Calculated properties

crystal & system & functional & remark & length of the longest Si-H bond within the adsorbed species [Å] & Si–Si bond length in the adsorbate [Å] \\
\hline
Si$_{3}$H$_{8}$ adsorbed on the Cl-precovered (8.0 nm⁻²), Si-terminated (112) surface of tetragonal WSi$_{2}$ & 1.24 nm² cell & rev-vdW-DF2 & the surface itself rearranges; the layer rearranges into a lower form than its reference; the layer has a lower arrangement that the search missed; may include a further rebuilding of the surface & 1.50 & 2.35 \\